According to DFT-r2SCAN, SrLaTl2 (P4/mmm) has a magnetic moment of 0.00 μB per atom.
According to DFT-r2SCAN, SrLaZnSbO6 (P-1) has a magnetic moment of 0.00 μB per atom.
According to r2SCAN+U, Sm2MnInO6 (P21/c) (remark: 4f moments left out; the magnetic order is undecided) has a magnetic moment of 0.40 μB per atom.
According to HSEsol, HgZn6O7 (R3) has a magnetic moment of 0.00 μB per atom.
At the r2SCAN+rVV10 level, K4AgAsSe (R3m) shows a magnetic moment of 0.00 μB per atom.
According to DFT-r2SCAN, Ru7RhGe12 (P-4) has a magnetic moment of 0.00 μB per atom.
At the r2SCAN+rVV10 level, Ba6RuSn2 (Fm-3m) shows a magnetic moment of 0.00 μB per atom.
At the DFT-r2SCAN level, NaCa3Dy2Ru6Si6 (P4mm) (remark: 4f moments left out) shows a magnetic moment of 0.00 μB per atom.
According to DFT-HSE06, Cu2Ga2GeSiS8 (P1) has a magnetic moment of 0.00 μB per atom.
At the DFT-HSE06 level, Mg4InSbTe4 (Cmc21) shows a magnetic moment of 0.00 μB per atom.
At the DFT-r2SCAN level, La2In3Pb5 (Cmmm) shows a magnetic moment of 0.00 μB per atom.
At the DFT-r2SCAN level, LaYbYHfSe6 (R3) shows a magnetic moment of 0.00 μB per atom.
According to DFT-r2SCAN, Ba3PN (Pnma) has a magnetic moment of 0.00 μB per atom.
At the vdW-DF-cx level, orthorhombic Bi2Se3 (Pnma) shows a magnetic moment of 0.00 μB per atom.
According to DFT-HSE06, YTh2GeSi4 (Fdd2) has a magnetic moment of 0.00 μB per atom.
According to DFT-r2SCAN, PtCu3 (I4132) has a magnetic moment of 0.00 μB per atom.
At the DFT-r2SCAN level, Sc2Ti2Cu2C3 (P-3m1) shows a magnetic moment of 0.00 μB per atom.
According to DFT-r2SCAN, Ca6Au2Si9 (Fmm2) has a magnetic moment of 0.00 μB per atom.
According to DFT-HSE06, CsBaTa2O6F (P4/mmm) has a magnetic moment of 0.00 μB per atom.
At the r2SCAN+rVV10 level, orthorhombic Ag2SO4 (Fddd) shows a magnetic moment of 0.00 μB per atom.
At the DFT-r2SCAN level, La12CuMg5Pt5TaO36 (P-1) shows a magnetic moment of 0.00 μB per atom.
At the DFT-r2SCAN level, Ac2Pd2Pb (P4/mbm) shows a magnetic moment of 0.00 μB per atom.
According to DFT-r2SCAN, YRh3Si7 (R-3c) has a magnetic moment of 0.00 μB per atom.
According to r2SCAN+rVV10, CaBi2S4 (R-3m) has a magnetic moment of 0.00 μB per atom.
According to r2SCAN+rVV10, ZnGaAlGeP4 (I-4) has a magnetic moment of 0.00 μB per atom.
At the DFT-r2SCAN level, Ti9O2N8 (C2/m) shows a magnetic moment of 0.00 μB per atom.
According to DFT-r2SCAN, TcSn15Ge32Si16 (P-4) (remark: the magnetic order is undecided) has a magnetic moment of 0.00 μB per atom.
At the DFT-r2SCAN level, PrZr2Ir2 (I4/mmm) (remark: 4f moments left out) shows a magnetic moment of 0.00 μB per atom.
At the DFT-r2SCAN level, GaSi2As (Pmn21) shows a magnetic moment of 0.00 μB per atom.
At the r2SCAN+rVV10 level, RbTl2BiSe3 (P213) shows a magnetic moment of 0.00 μB per atom.
According to DFT-HSE06, Na16B8O21 (P1) has a magnetic moment of 0.00 μB per atom.
At the DFT-r2SCAN level, LiCa2Mg2AlN4 (P-1) shows a magnetic moment of 0.00 μB per atom.